Calculated properties

Within HSE06 + one-dimensional multiphonon theory, Hᵢ–Ge_{Si} in 4H-SiC (space group P6₃mc, no. 186) (on the quasi-cubic site of Si, net spin 1 μB at charge 0 and 0 μB at charge -1) (remark: one charge is never the lowest (negative U); the pair isn't bound at some charges; other routes probably dominate; such values missed their lab check badly, and real capture can be far faster) is found to have a hole capture cross-section σ_p at 300 K via direct multiphonon emission, defect charge q = -1 before capture of 1.3e-17 cm², a hole capture cross-section σ_p at 150 K via direct multiphonon emission, defect charge q = -1 before capture of 2.1e-17 cm², a hole capture cross-section σ_p at 450 K via direct multiphonon emission, defect charge q = -1 before capture of 1.1e-17 cm², a direct multiphonon hole capture coefficient at 300 K for the defect in charge state -1 of 1.1e-10 cm³/s and a thermal activation energy of σ_p near 300 K, hole capture by the defect in charge state -1 of -0.01 eV.

The reaction N-H* + SiH(NMe2)3 → N-SiH(NMe2)2* + HNMe2 (first ligand exchange) on α-cristobalite SiO2(101) with 4.9 NH2 per nm² (1.63 nm² cell) was studied in r2SCAN+rVV10 (remark: the surface is metastable, as it has a lower form), where its zero-point vibrational energy (ZPVE) correction to the barrier from the adsorbed state equals -0.05 eV, its zero-point correction to E_TS − E(separated reactants) equals -0.05 eV, its ΔZPE of adsorption prior to reaction equals 0.00 eV and its vibrational zero-point energy of the separated products relative to the separated reactants equals -0.02 eV.

the reaction Al(CH3CH(CH2)CH3)3Cl* + Ni(tmeda)Cl* → Ni(CH3CH(CH2)CH3)(tmeda)Cl* + Al(CH3CH(CH2)CH3)2Cl* on Al-terminated Ni2Al3(10-11) (tmeda: tetramethylethylenediamine) was studied in harmonic transition-state theory on r2SCAN+rVV10//rev-vdW-DF2 (remark: the same calculation in rev-vdW-DF2 missed its lab check on barriers; only an estimate, as no saddle converged; further bonds break past the saddle), where its log10(k_f/s⁻¹) at 200 °C, per site at unit coverages equals -15.2, its log10(k_f/s⁻¹) at 300 °C, per site at unit coverages equals -10.4 and its log10(k_f/s⁻¹) at 400 °C, per site at unit coverages equals -7.0.

Within HSE06+D3(BJ), interstitial oxygen near the interface between amorphous HfO₂ and monolayer WSe₂ (0.1 Å into the monolayer WSe2 from interface 1, bonded to 1 Hf + 1 Se at charge 0, bonded to 3 Hf at charge -2) (remark: one site in one model; includes a wider rearrangement of the stack; the defect moves or rebonds away from this site; not converged with the cell's size; its depth differs with its charge; this method missed its lab check) is found to have a U_eff (q = -1) of -1.98 eV.

The solute W on the (111) surface of Rh (space group Fm-3m) (unreconstructed, with the B step (close-packed, with a triangular microfacet), on the vicinal (332) surface with terraces 12.3 Å wide, one W per 8.0 Å of step, relative to W in place of a top-layer Rh atom in the terrace's middle) was studied in LDA on rescaled PBEsol geometries (remark: not checked against measurements), where its substitutional site energy at a step-edge Rh position equals 0.18 eV, its substitutional site energy at a surface-layer Rh position at the step bottom equals -0.54 eV, its relative energy of the step-bound adatom configuration (additional Rh atom taken at the bulk energy per atom) equals 1.17 eV and its site energy as a terrace adatom (extra Rh atom referenced to the bulk) equals 2.42 eV.

Within r2SCAN+rVV10, the reaction Ta-O + HCl → Ta-Cl + H-O of one molecule with one Ta-O bond in a-Ta₂O₅ (at one 1.9 Å bond picked as typical, with the attacked Ta bonded to 6 O, and the leaving O to 2 Ta at an angle of 141° to the bond) (remark: a learned potential made the glass; the molecule splits at another bond first; the attacked bond doesn't fully break) is found to have a calculated zone-centre energy gap of the cell at the product geometry of 3.37 eV.

Within r2SCAN, a Ga atom (bonded to 4 O; 1.92 Å from the defect) at an O vacancy (charge +2; the missing O was bonded to 1 Ga and 2 Zn; nearest metals Ga at 1.9 Å, Zn at 2.6 Å, Zn at 3.0 Å, Ga at 3.0 Å and Zn at 3.6 Å) in amorphous Ga-Zn oxide (Ga:Zn = 1:2) (remark: not checked against measurements; a learned potential made the glass; without the cell's charged background, about 0.2 eV higher per unit of positive charge; with the core hole its sign may differ) is found to have an initial-state Ga 1s core-level binding energy shift relative to the Ga average in the defect-free film of -0.35 eV and a Ga 1s BE shift (initial state only, same atom, defective minus pristine) of -0.28 eV.

Within r2SCAN+rVV10, the removal of one surface atom as NH3(g) on amorphous Si₂N₂O (1.7 NH₂, 3.4 OH, 3.4 NH per nm²) with 6.8 HF per nm² adsorbed (1.18 nm² cell) (remark: not checked against measurements; a rebuilt layer, which a real surface needn't reach; an upper bound; one patch of a glass that a learned potential made; the starting surface has a lower form) is found to have a removal energy at the easiest site found, with any ligands taken from the surface of 0.60 eV.

the Ni-doped Σ5 (001) twist grain boundary of fcc Cu (1.56 solute atoms per nm²) was studied in RPBE (remark: the same calculation in r2SCAN missed its lab check; the solute's site lies off the boundary plane), where its segregation energy at the most stable site, relative to the most stable site in bulk Cu (negative = bound) equals 0.01 eV.

Within transition-state theory on rev-vdW-DF2//r2SCAN+rVV10, the reaction Si-H* + Cu(hfac)(vtms) → Si-Cu(vtms)* + Hhfac (ligand exchange on a hydrogen-ended surface; vtms = vinyltrimethylsilane) on Si(100)-(2×1), with one H on each dimer atom (1.18 nm² cell) (remark: not checked against measurements; crowded by its periodic images; the products lie above the transition state) is found to have a log10 surface reaction rate constant (s⁻¹, from the adsorbed state, 100 °C) of 1.7, a log10 surface reaction rate constant (s⁻¹, from the adsorbed state, 200 °C) of 4.2, a log10 surface reaction rate constant (s⁻¹, from the adsorbed state, 300 °C) of 5.8 and a log10 surface reaction rate constant (s⁻¹, from the adsorbed state, 400 °C) of 6.9.

the elementary step AlH(CH₃)₂* → Al(CH₃)₂* + H* over Al/Co-terminated CoAl(110) with 14.3 Al adatoms per nm² (0.91 nm² cell) was studied in harmonic transition-state theory on RPBE//rev-vdW-DF2 (remark: it may split as it lands), where its log10(k_1/s⁻¹), forward step, T = 200 °C equals 11.9, its log10(k_1/s⁻¹), forward step, T = 300 °C equals 12.2 and its log10(k_1/s⁻¹), forward step, T = 400 °C equals 12.4.

antipolar orthorhombic (Pbca) ZrO2 with La on 6.25% of the cation sites and H on 3.12% of the anion sites (stress-free, one quasi-random Zr30La2O62H2 cell) was studied in HSE06 on r2SCAN+rVV10 geometries (remark: not checked against measurements), where its highest occupied energy level vs. that of the polar Pca2_1 polymorph, aligned on the anions equals -0.03 eV and its anion-aligned conduction band edge, with the polar Pca21 phase's conduction band edge as zero equals -0.16 eV.

(Mg, Nb)-codoped t-Hf₀.₅Zr₀.₅O₂ (P42/nmc) with dopants on 6.25% and 12.5% of cation sites, respectively (stress-free, one quasi-random Hf13Zr13Nb4Mg2O64 cell) was studied in r2SCAN+rVV10 (remark: the tetragonal cell is distorted, and is tetragonal only on average), where its density ρ equals 7.750 g cm⁻³ and its effective polar phonon frequency equals 214 cm⁻¹.

Within rev-vdW-DF2, CH₃NC(CH)N* dissociating to CH₃NCCH* + N* on Al/Cu-terminated θ-CuAl₂(101) (remark: the surface itself rearranges) is found to have a C–N distance in the transition state, breaking bond of 2.15 Å, a modulus of the imaginary harmonic frequency of the transition structure on a rigid slab of 311 cm⁻¹, a net charge on the adsorbate at the saddle point (Bader partitioning) of -3.31 e and a ΔE_ZPE‡ for the forward reaction of -0.10 eV.

Cs adatom on freestanding 1H-MoS₂ (monolayer) with one Mo atom substituted by Nb (where it lands) was studied in r2SCAN+rVV10, where its Bader charge on the Cs atom equals 0.91 e, its Hirshfeld spin moment of Cs equals 0.00 μB, its total magnetic moment equals 0.0 μB and its nearest-neighbor Cs–S distance equals 3.38 Å.

Within HSE06 on r2SCAN geometries, an O atom (bonded to 3 Ga at 1.81 to 1.93 Å) in indium gallium oxide (amorphous, 1 In per 5 Ga) (defect-free, quenched sample 4) (remark: such values missed their lab check; a learned potential made the glass) is found to have a C_Q (e²qQ/h) of ¹⁷O of 4.48 MHz.

An Al atom (bonded to 5 O at 1.81 to 1.94 Å; bonded to the added O; 2.6 Å into the amorphous Al2O3 from the electrode's outer plane) at interstitial O (1.1 Å outside the electrode's outer plane) in a stack of amorphous Al2O3 between Mo(110) electrodes with 6.2 more O per nm² was studied in LAK ΔSCF on r2SCAN geometries (remark: atoms' shifts narrowly missed their lab check; one small model of the interface; the stack has a lower, rebuilt form; the frozen core made Al's shifts 12% off in test molecules), where its defect-induced shift in the Al 2p binding energy of the same atom equals -0.07 eV.

Within rev-vdW-DF2, a bilayer heterojunction with a HfS₂ top layer and a polar CuInP₂Se₆ bottom layer (√3×√3 on 1×1 cells, rotated by 30°, the polar layer strained to fit, the polar layer's dipole towards HfS2, which lies on its side with the Cu) (remark: not checked against measurements; rough, as the gap is nearly or fully closed) is found to have a VBM relative to the vacuum level above of -5.478 eV and an E_CBM − E_vac (top side) of -5.345 eV.

Within HSE06, Zr_{Al}–Cl_{O} in sapphire (Al₂O₃) (charge 0, spin 1, about C1 symmetry, nucleus: O with 3 Al at 1.82 to 1.95 Å and 1 Zr at 2.31 Å, 2.31 Å from the atom with the most spin) (remark: the ground state is unsure; the sign means little, as η is near 1) is found to have an electric quadrupole interaction constant eQV_zz/h of O-17 of 2.76 MHz and a quadrupolar asymmetry parameter η_Q of 0.91.

The band of the bend of OH bonded to two Hf (the 3rd highest in wavenumber of 6 such; one mode per cell) at the reacting site after the step O-H* + TaCl5 → O-TaCl4* + HCl on hydroxylated monoclinic HfO2(-111), with 2.3 terminal OH and 2.3 bridging OH per nm² (1.3 nm² cell) was studied in PBEsol (remark: such values missed their lab check in r2SCAN+rVV10; the product may have lower forms), where its harmonic normal-mode frequency equals 1025 cm⁻¹.

C_{B} in zinc blende BN (net spin 1 μB at charge 0 and 0 μB at charge -1) was studied in r2SCAN + one-dimensional multiphonon theory with HSE06 coupling (remark: one charge is never the lowest (negative U); such values missed their lab check badly, and real capture can be far faster), where its direct multiphonon electron capture cross-section at 300 K, charge state 0 equals 6.5e-16 cm².

Within r2SCAN+rVV10, a 6-atom Al cluster on β-Si₃N₄(101̄0) with 4.5 NH₂ and 4.5 NH per nm² (unreacted with the surface) (remark: this method missed its lab check; the flat form isn't level) is found to have an E_upright/heaped − E_flat of -0.87 eV.

Within LAK on r2SCAN geometries, an In atom (bonded to 5 O; to 6 O without the defect; 2.57 Å from the defect) at an O vacancy (charge 0; the missing O was bonded to 3 In and 1 Zn; nearest metals Zn at 1.5 Å, In at 2.1 Å, In at 2.1 Å, In at 2.6 Å and In at 3.5 Å) in In-Ga-Zn oxide (amorphous, 2:1:1 metal atomic ratio) (remark: such values missed their lab check, which had only other elements; a learned potential made the glass; it may ionize in a larger cell; the sign means little, as η is near 1) is found to have a QCC C_Q for In-115 of 218 MHz.

Within HSE06, Ir_{Ge} in rutile GeO₂ (space group P4₂/mnm, no. 136) (in its lowest form at each charge) (remark: not checked against measurements) is found to have a lowest principal value of the defect elastic dipole, q = -1, Fermi energy at the valence-band maximum (expansion positive) of 6.4 eV, an elastic dipole tensor, middle principal component, q = -1, E_F at VBM, positive if the defect expands the lattice of 11.4 eV and a maximum principal elastic dipole, charge -1, E_F − E_VBM = 0 (positive for expansion) of 16.3 eV.

The ligand transfer O* + Hacac → O-H* + acac*, which hands acac to a top Ga atom (originally bonded to 3 O) on β-Ga₂O₃ (010), clean surface (1.37 nm² cell) was studied in r2SCAN+rVV10 (remark: not checked against measurements; the surface is metastable, as it has a lower form), where its reaction energy from the separated reactants to the product, in the surface's lowest form found equals -3.84 eV.

Cr_{Zr} in monoclinic ZrO₂ (charge 0, spin 1, about C1 symmetry, nucleus: Cr with 6 O at 1.79 to 2.33 Å, part of the defect and with the most spin) was studied in DD-PBE0 on HSE06 geometries (remark: not checked against measurements), where its nuclear quadrupole coupling e²qQ/h of ⁵³Cr equals 20.2 MHz.

The reaction Si-O + H2S → Si-SH + H-O of one molecule with one Si-O bond in glassy phosphosilicate network of composition Si₃₂P₄O₇₄ with 0.125 P atoms per Si (at one 1.63 Å bond picked for a low product, with the attacked Si bonded to 4 O, and the leaving O to 2 Si at an angle of 137° to the bond) was studied in PBE0-D3(BJ) on r2SCAN+rVV10 geometries (remark: the glass is a bond-switching model), where its calculated E_g(Γ) before the molecule arrives equals 7.93 eV, its calculated supercell band gap at Γ with the unreacted molecule nearby equals 6.32 eV, its calculated E_g(Γ) at the transition state equals 6.35 eV and its calculated zone-centre energy gap of the cell at the product geometry equals 6.53 eV.

Within r2SCAN+rVV10 + harmonic transition-state theory on rescaled rev-vdW-DF2 geometries and vibrations, N out-diffusion at the Si/Ti-terminated Ti₅Si₃(0001) surface (the most weakly bound atom of an adsorbed layer of 4.2 N atoms/nm² (2 per cell), with the others left on the surface, from its most stable site up to 2.15 Å deep to that on the surface) (remark: not checked against measurements; the slab may have a lower magnetic state; a whole plane shifted sideways, so it may depend on the slab's size; a lower route may have been missed; rough, as the saddle is mainly a motion of other atoms) is found to have a log₁₀(k/s⁻¹) at 200 °C of -21.3, a log₁₀(k/s⁻¹) at 300 °C of -15.3 and a log₁₀(k/s⁻¹) at 400 °C of -11.1.

RhAl(110)/SiO₂(0001) coincidence interface (α-quartz, O-terminated), Co on Al site (one solute atom per 1.25 nm², matched at 10:6 surface cells, rotated by 0°, SiO2 strained by 0.9% and -1.1%) was studied in PBEsol (remark: not checked against measurements; an idealized interface, with no sites tried inside the SiO2; the partner has distorted), where its minimum segregation energy over all sites, relative to a substitutional site in bulk RhAl (negative if bound) equals 0.43 eV.

AlCpI2 adsorbed on Al/Cu-terminated η2-CuAl(001) (axes b < c < a) was studied in r2SCAN+rVV10//rev-vdW-DF2 (remark: the same calculation in rev-vdW-DF2 missed its lab check; an adsorbate's ring lies on the surface, and has nearly left its metal), where its adsorption energy ΔE_ads (exothermic negative) equals -2.62 eV and its formation energy (reference phases: Al(s), CH₄(g), HI(g), H₂(g)) equals 1.82 eV.

Within HSE06, interstitial Si near the interface of HfO2/SiO2 on Si(001) (0.4 Å into the amorphous SiO2 from interface 2, the first interface of SiO2 with HfO2, bonded to 3 O + 1 Si at charge +2, bonded to 3 O + 1 Si at charge 0) (remark: one site in one model; one charge is only metastable; includes a wider rearrangement of the stack; not converged with the cell's size; this method missed its lab check; includes rebonding) is found to have a mass-weighted distortion ΔQ (+2/0) of 21.9 amu^½ Å.

A surface Si atom (bonded to 4 Ni and Si, and to Zr of the adsorbate; 0.2 Å above the adsorbate-free surface's top heavy atom) beside intact adsorbed Zr(NMe2)4 on bare NiSi(010), in the setting Pnma, whose b is the shortest axis (coverage 0.44 per nm²) was studied in PBEsol ΔSCF on r2SCAN+rVV10 geometries (remark: its lab check passed, but had no case like this; the thin slab distorts; the surface is metastable, as it has a lower form; partly dissociated, with a bond stretched by over 18%), where its Si 2p3/2 core-level binding energy (CLBE, Fermi-level reference, aligned to one measured peak) equals 98.95 eV and its XPS chemical shift of Si 2p3/2 from the substrate component equals -0.82 eV.